Simulation summary

Formula, Symmetry, Functional, Volume [Å³/atom]
Zr5Al3B, "P63/mcm, No. 193", r²SCAN, 19
LiZr2Si2, "P4/mbm, No. 127", PBE, 18
La2Fe3Co4, R-3m, PBE, 16
Ca3LaSb3, "R3c, No. 161", r2SCAN+rVV10, 31
Hg5Al2Cl8, "P-1, No. 2", r2SCAN+D4, 29
KPbVO4, Pnma, r²SCAN, 16
YCoGeH2, "P-6m2, No. 187", r2SCAN+rVV10, 12
Mn2VO4, "C2/m, No. 12", r²SCAN, 11